Q: What does r2SCAN+U give for orthorhombic cesium cobalt oxide (Cs2CoO3) (Cmce, no. 64)?
A: The 11 component of the elastic stiffness tensor in Voigt notation is 94.0 GPa, the 12 component of the elastic stiffness tensor in Voigt notation is 16.4 GPa, the 13 component of the elastic stiffness tensor in Voigt notation is 19.1 GPa, the 22 component of the elastic stiffness tensor in Voigt notation is 45.4 GPa, the 23 component of the elastic stiffness tensor in Voigt notation is 18.3 GPa and the 33 component of the elastic stiffness tensor in Voigt notation is 48.5 GPa.

Q: What does DFT (r2SCAN) give for tetragonal Sr-Pd-In compound SrPdIn6 (P4/mmm, no. 123)?
A: The R at λ = 450 nm is 65 %, the R at λ = 550 nm is 63 %, the R at λ = 633 nm is 65 % and the R at λ = 650 nm is 65 %.

Q: What does r2SCAN+rVV10 give for orthorhombic Hg2PCl (Pmma, no. 51)?
A: The ΔEf is -0.37 eV atom⁻¹.

Task: estimate the DFT (r2SCAN) result for Au2GaAl (R3m).
Answer: mean Bader atomic volume of gold 25.4 Å^3, mean Bader atomic volume of gallium 14.4 Å^3 and mean Bader atomic volume of aluminum 7.1 Å^3

Q: What does r2SCAN+rVV10 give for trigonal cerium scandium iodide (CeScI6) (P-31m, no. 162)?
A: The ΔEf is -1.48 eV atom⁻¹.

Q: What does r2SCAN+rVV10 give for monoclinic C2H5K2NO5S2 (P21/c, no. 14)?
A: The Vzz(N) is 2.23 ×10²¹ V/m², the asymmetry parameter of the electric field gradient at N is 0.37, the magnitude of e²qQ/h at the N site is 1.10 MHz and the highest nuclear quadrupole resonance frequency of nitrogen is 0.930 MHz.

Task: estimate the DFT (r2SCAN) result for Mg4Ag5Sn (P4/mmm).
Answer: plasma energy 6.37 eV, Fermi velocity vF (rms) 10.9 ×10⁵ m/s, electrical resistivity times electron MFP 13.8 ×10⁻¹⁶ Ω m², ωp,min 4.87 eV, maximum plasma frequency 7.00 eV and resistivity × MFP along the best axis 11.8 ×10⁻¹⁶ Ω m²

Q: What does DFT (r2SCAN) give for tetragonal Pr3Si6N11 (P4bm, no. 100)?
A: The compression modulus is 163 GPa.

Task: estimate the DFT (r2SCAN) result for rhombohedral Mg2GaSbO6 (R3, no. 146).
Answer: Ga 4s electron count per atom (filled states) 0.5, occupied Ga 4s band center relative to the valence band maximum -5.53 eV, Ga 4p electron count per atom (filled states) 0.8, occupied Ga 4p band center relative to the valence band maximum -3.44 eV, Sb 5s electron count per atom (filled states) 0.7 and occupied Sb 5s band center relative to the valence band maximum -7.53 eV

Task: estimate the r2SCAN shifted to the HSE06 gap result for BaCa2F6 (C2/m).
Answer: threshold energy for direct absorption of 1 per micrometer 8.49 eV, computed blueshift of the absorption onset from the bandgap 0.16 eV, threshold energy for direct absorption of 10 per micrometer 9.60 eV, coefficient of direct absorption for 589 nm light 0.00 per μm and ideal solar cell efficiency for a 0.5 μm thick absorber with direct absorption only 0.0 %

Q: What does DFT (r2SCAN) give for cubic Fe-Rh compound Fe7Rh (Im-3m, no. 229)?
A: The Re(ε) at 633 nm is 0.43 and the imaginary part of the dielectric function at 633 nm is 21.

Q: What does DFT (r2SCAN) give for rhombohedral potassium plutonium palladium hydride (K2PuPd3H12) (R-3m, no. 166)?
A: The density of states at the Fermi level is 0.18 per eV per atom.

Q: What does r2SCAN+U give for rhombohedral copper magnesium cobalt oxide (CuMg2Co3O8) (R3m, no. 160)?
A: The ρ_calc is 5.16 g/cm^3.

Task: estimate the DFT (r2SCAN) result for tetragonal scandium rhodium antimonide (ScRh2Sb) (I4/mmm, no. 139).
Answer: mean Bader atomic volume of scandium 9.8 Å^3, mean Bader atomic volume of rhodium 18.4 Å^3 and mean Bader atomic volume of antimony 19.1 Å^3

Q: What does r2SCAN+rVV10 give for monoclinic BS2F3 (C2/c, no. 15)?
A: The Vzz(B) is 2.63 ×10²¹ V/m², the asymmetry parameter of the electric field gradient at B is 0.11, the magnitude of e²qQ/h at the B site is 2.58 MHz, the highest nuclear quadrupole resonance frequency of boron is 1.29 MHz, the Vzz(S) is -26.6 ×10²¹ V/m² and the asymmetry parameter of the electric field gradient at S is 0.54.

Task: estimate the DFT (r2SCAN) result for CaSc2Ga9 (P4/mmm).
Answer: average interband contribution to Im(ε) in the 800–2500 nm range 43

Q: What does DFT (r2SCAN) give for Ni3Au2Al2 (R-3m)?
A: The Ni 3d electron count per atom (filled states) is 9.0, the centre of gravity of the occupied Ni 3d states with respect to the Fermi energy is -1.82 eV, the Au 5d electron count per atom (filled states) is 9.6, the centre of gravity of the occupied Au 5d states with respect to the Fermi energy is -4.87 eV, the Al 3p electron count per atom (filled states) is 2.4 and the centre of gravity of the occupied Al 3p states with respect to the Fermi energy is -4.20 eV.

Task: estimate the DFT (r2SCAN) result for rhombohedral francium barium zinc fluoride (Fr2BaZn3F12) (R-3m, no. 166).
Answer: density of states at the Fermi level 0.24 per eV per atom

Task: estimate the hybrid DFT (HSE06) result for triclinic aluminum chloride (AlCl4) (P-1, no. 2).
Answer: computed min. direct gap 4.55 eV and computed electronic band gap Eg with SOC included 4.49 eV

Task: estimate the DFT (r2SCAN) result for hexagonal Sc-Ni-Pd-Sn compound Sc3Ni2PdSn3 (P-62m, no. 189).
Answer: Vzz(Sn) -11.1 ×10²¹ V/m² and asymmetry parameter of the electric field gradient at Sn 0.83

Q: What does DFT (r2SCAN) give for orthorhombic Rh-Ta-In compound Rh2TaIn (Pmmm, no. 47)?
A: The average interband contribution to Im(ε) in the 800–2500 nm range is 20.

Q: What does r2SCAN shifted to the HSE06 gap+SOC give for cubic potassium bismuth protactinium oxide (K2BiPaO6) (Fm-3m, no. 225)?
A: The threshold energy for direct absorption of 10 per micrometer is 3.50 eV, the coefficient of direct absorption for 589 nm light is 0.00 per μm and the ideal solar cell efficiency for a 0.5 μm thick absorber with direct absorption only is 1.6 %.

Q: What does DFT (r2SCAN) give for Ca6N3H2Br (P-3m1)?
A: The magnitude of e²qQ/h at the Br site is 90.7 MHz and the highest nuclear quadrupole resonance frequency of bromine is 45.3 MHz.

Task: estimate the DFT (r2SCAN) result for Cs2Co2PtSe4 (Fmmm).
Answer: antiferromagnetic ordering temperature 30 K, T_ord (mean field) 132 K and Curie–Weiss θ -128 K

Task: estimate the r2SCAN+rVV10 result for monoclinic cesium aluminum telluride (Cs3AlTe3) (P21/c, no. 14).
Answer: Vzz(Al) 1.34 ×10²¹ V/m², asymmetry parameter of the electric field gradient at Al 0.50, magnitude of e²qQ/h at the Al site 4.77 MHz and highest nuclear quadrupole resonance frequency of aluminum 1.37 MHz

Task: estimate the DFT (r2SCAN) result for tetragonal La-Ru-Ga compound LaRu2Ga2 (I4/mmm, no. 139).
Answer: mean Bader atomic volume of lanthanum 21.0 Å^3, mean Bader atomic volume of ruthenium 21.4 Å^3 and mean Bader atomic volume of gallium 15.7 Å^3

Task: estimate the DFT (r2SCAN) result for cubic Ca-Pd-Zn compound Ca12PdZn6 (Im-3, no. 204).
Answer: Pd 4d electron count per atom (filled states) 9.7, centre of gravity of the occupied Pd 4d states with respect to the Fermi energy -2.28 eV, Zn 3d electron count per atom (filled states) 10 and centre of gravity of the occupied Zn 3d states with respect to the Fermi energy -7.38 eV

Task: estimate the r2SCAN+rVV10 result for Sr2NCl3 (C2/m).
Answer: electron density-of-states effective mass 8.6 m_0, 300 K effective density of conduction-band states NC 6.3e+20 cm^-3, ΔE to next CB 1.06 eV, effective mass of holes 4.3 m_0, hole DOS mass mdh 6.1 m_0 and Nv at 300 K 3.8e+20 cm^-3

Q: What does hybrid DFT (HSE06) give for monoclinic actinium zirconium oxide (Ac5Zr2O12) (C2/m, no. 12)?
A: The computed Eg is 0.00 eV.

Task: estimate the DFT (r2SCAN) result for monoclinic zirconium nickel palladium arsenide (Zr3Ni3PdAs4) (Pm, no. 6).
Answer: mean atomic volume 16.6 A^3/atom

Task: estimate the DFT (r2SCAN) result for monoclinic Nd4B4O11F2 (C2/c, no. 15).
Answer: F 2p electron count per atom (filled states) 5.6 and occupied F 2p band center relative to the valence band maximum -3.71 eV

Task: estimate the DFT (r2SCAN) result for orthorhombic strontium copper silver nitride (Sr4CuAgN2) (Amm2, no. 38).
Answer: mean Bader charge on strontium atoms 1.36 e, mean Bader charge on copper atoms -0.71 e, mean Bader charge on silver atoms -0.82 e and mean Bader charge on nitrogen atoms -1.95 e